Computed values

Ni2CoS6 in C2/m
functional: r2SCAN+rVV10
ΔEf: -0.35 eV atom⁻¹

V5Si in Cmmm
functional: r2SCAN
ΔEf: -0.25 eV atom⁻¹

Eu2SiTe2S2 in P21/m
functional: r2SCAN+rVV10
ΔEf: -1.49 eV atom⁻¹

Fr4TcO5 in I4
functional: r2SCAN
ΔEf: -1.60 eV atom⁻¹